Simulation summary

| Formula | System | Theory | Remark | Electronic energy of reaction [eV] | Reaction free energy at 200 °C with each gas at 1 bar [eV] | Reaction free energy at 300 °C with each gas at 1 bar [eV] | Reaction free energy at 400 °C with each gas at 1 bar [eV] |
|---|---|---|---|---|---|---|---|
| reaction Ti(N(CH3)2)3Cp(g) + 2 SiH2Cl2(g) → TiSi2(s) + CpH(g) + 3 CH3NCH2(g) + H2(g) + 4 HCl(g) | - | r2SCAN+rVV10//rev-vdW-DF2 | this method missed its lab check, putting depositions too far uphill | 7.86 | 3.29 | 2.45 | 1.62 |
| reaction Ru(EtCp)2(g) + 1/2 [Al(N(CH3)2)3]2(g) → RuAl(s) + 2 cyclo[C(CHCH3)CHCHCHCH](g) + 3 CH3NCH2(g) + 5/2 H2(g) | - | rev-vdW-DF2 | this method missed its lab check, putting depositions too far uphill | 6.47 | 0.99 | 0.03 | -0.94 |
| reaction Mo(N(CH3)2)4(g) + 24/13 SiH4(g) → Mo(s) + 24/13 SiH3N(CH3)2(g) + 24/13 HN(CH3)2(g) + 4/13 C2H6(g) + 2/13 N2(g) | - | r2SCAN+rVV10//rev-vdW-DF2 | this method missed its lab check, putting depositions too far uphill | -2.36 | -3.29 | -3.52 | -3.74 |
| reaction Ir(hfac)(CO)2(g) + 5/2 O2(g) → Ir(s) + 5/2 CF2O(g) + 2 CO2(g) + 5/2 CO(g) + HF(g) | hfac: hexafluoroacetylacetonate | r2SCAN+rVV10//rev-vdW-DF2 | this method missed its lab check, putting depositions too far uphill | -8.11 | -11.69 | -12.38 | -13.07 |
| Ni(CO)₄ (g) + 4 H₂O₂ (g) = Ni (s) + 4 CO₂ (g) + 4 H₂O (g) | - | rev-vdW-DF2 | this method missed its lab check, putting depositions too far uphill | -13.99 | -15.53 | -15.85 | -16.16 |
| reaction Ru(dmbd)(CO)3(g) + 17/3 O3(g) → Ru(s) + 6 CO2(g) + 3 CO(g) + 5 H2O(g) | dmbd: 2,3-dimethylbutadiene | r2SCAN+rVV10//rev-vdW-DF2 | this method missed its lab check, putting depositions too far uphill | -41.94 | -46.78 | -47.80 | -48.80 |
| the reaction Ti(N(CH3)2)3Cp(g) + N2H4(g) → TiN(s) + CpH(g) + HN(CH3)2(g) + 2 CH3NCH2(g) + 1/2 H2(g) + NH3(g) | - | RPBE//rev-vdW-DF2 | this method missed its lab check, putting depositions too far uphill | -0.74 | -3.64 | -4.17 | -4.69 |
| reaction 31/5 Ti5Si3(s) + Si3H8(g) → 27/5 Ti5Si4(s) + 4 TiH2(s) | - | rev-vdW-DF2 | not checked against measurements | -7.47 | -5.71 | -5.37 | -5.02 |
| the reaction Sc(Me-amd)Cp2(g) + Al(N(CH3)2)3(g) → ScAl(s) + 15/2 C2H2(g) + 5 HCN(g) + 17/2 H2(g) | Me-amd: N,N'-dimethylacetamidinate | rev-vdW-DF2 | this method missed its lab check, putting depositions too far uphill | 31.47 | 15.29 | 12.51 | 9.71 |
| the reaction 3/2 [Al(N(CH3)2)3]2(g) + 2 Ni(CO)4(g) → Ni2Al3(s) + 9 CH3NCH2(g) + 8 CO(g) + 9/2 H2(g) | - | optB88-vdW//rev-vdW-DF2 | this method missed its lab check, putting depositions too far uphill | 18.88 | 3.97 | 1.29 | -1.38 |
| reaction 31 Ni(acac)2(g) + 12 SiHCl3(g) + 43 H2(g) → Ni31Si12(s) + 62 CH2CCHCCH(g) + 36 HCl(g) + 124 H2O(g) | acac: acetylacetonate | RPBE//rev-vdW-DF2 | this method missed its lab check, putting depositions too far uphill | 205.41 | 79.94 | 55.42 | 31.15 |
| the reaction Zr(CH3O)(MeCp)2(CH3)(g) + 2 SiH3CH3(g) → ZrSi2(s) + MeCpH(g) + cyclo[C(CH2)CHCHCHCH](g) + 3/2 C2H4(g) + HCHO(g) + 5 H2(g) | MeCpH: 1-methylcyclopentadiene | RPBE//rev-vdW-DF2 | this method missed its lab check, putting depositions too far uphill | 5.48 | 0.84 | 0.03 | -0.79 |
| the reaction 1/2 [Cu(iPr-amd)]2(g) + 1/2 N2O(g) → Cu(s) + CH3CH(CH3)NC(CH3)NC(CH3)CH3(g) + 1/2 N2(g) + 1/2 H2O(g) | iPr-amd: N,N'-diisopropylacetamidinate | optB88-vdW//rev-vdW-DF2 | this method missed its lab check, putting depositions too far uphill | -0.82 | -1.85 | -2.05 | -2.24 |
| reaction Ni(iPr-dad)2(g) + SiH4(g) → NiSi(s) + 2 iPr-dad(g) + 2 H2(g) | iPr-dad: 1,4-diisopropyl-1,4-diazabutadiene | rev-vdW-DF2 | this method missed its lab check, putting depositions too far uphill | -0.38 | -2.04 | -2.36 | -2.68 |
| reaction Ni(CH₂CHCH₂)₂(g) + 2 SiH₃CH₃(g) → NiSi₂(s) + 3 C₂H₄(g) + C₂H₂(g) + 4 H₂(g) | - | r2SCAN+rVV10//rev-vdW-DF2 | this method missed its lab check, putting depositions too far uphill | 2.74 | -0.70 | -1.32 | -1.95 |
| reaction 5 MoOCl4(g) + 26 SiH2I2(g) → Mo5Si3(s) + 5 SiCl4(g) + 13 SiI4(g) + 5 SiO(g) + 26 H2(g) | - | rev-vdW-DF2 | this method missed its lab check, putting depositions too far uphill | -8.84 | -17.13 | -18.66 | -20.21 |
| reaction Mo(C6H6)2(g) + 2 SiH3N(CH3)2(g) → MoSi2(s) + C6H6(g) + 2 CH3NCH2(g) + 3 C2H2(g) + 4 H2(g) | - | optB88-vdW//rev-vdW-DF2 | this method missed its lab check, putting depositions too far uphill | 7.00 | 1.53 | 0.54 | -0.46 |
| reaction 2 MoCl5(g) + 10/3 (CH3)2NNH2(g) → Mo2N(s) + 10/3 CH3NCH2(g) + 7/6 N2(g) + 10 HCl(g) | - | RPBE//rev-vdW-DF2 | this method missed its lab check, putting depositions too far uphill | 1.24 | -6.19 | -7.46 | -8.74 |
| reaction Mo5Si3(s) + MoBr4(g) → 2 Mo3Si(s) + SiBr4(g) | - | optB88-vdW//rev-vdW-DF2 | this method missed its lab check, putting depositions too far uphill | -1.31 | -1.10 | -1.06 | -1.01 |
| reaction TaH3Cp2(g) + 2/3 Si3H8(g) → TaSi2(s) + 2 CpH(g) + 19/6 H2(g) | - | optB88-vdW//rev-vdW-DF2 | this method missed its lab check, putting depositions too far uphill | -0.40 | -2.47 | -2.88 | -3.30 |
| reaction Rh(acac)(cod)(g) + 67/6 O3(g) → Rh(s) + 13 CO2(g) + 19/2 H2O(g) | acac: acetylacetonate, cod: 1,5-cyclooctadiene | optB88-vdW//rev-vdW-DF2 | this method missed its lab check, putting depositions too far uphill | -84.12 | -90.88 | -92.36 | -93.83 |
| reaction ScCp3(g) + SiHCl3(g) + 5/2 H2(g) → ScSi(s) + 3 CpH(g) + 3 HCl(g) | - | optB88-vdW//rev-vdW-DF2 | this method missed its lab check, putting depositions too far uphill | 4.09 | 2.87 | 2.59 | 2.32 |
| reaction Cu(hfac)2(g) + 7/3 Al(C2H5)3(g) → CuAl2(s) + 1/3 Al(C2H5)2(hfac)(g) + CF2CCHCCF(g) + 19/3 C2H4(g) + 10/3 CO(g) + 7 HF(g) | hfac: hexafluoroacetylacetonate | r2SCAN+rVV10//rev-vdW-DF2 | this method missed its lab check, putting depositions too far uphill | 10.78 | -0.74 | -2.94 | -5.12 |
| reaction MoF5(g) + H2(g) + NH3(g) → MoN(s) + 5 HF(g) | - | optB88-vdW//rev-vdW-DF2 | this method missed its lab check, putting depositions too far uphill | 0.66 | -0.40 | -0.62 | -0.85 |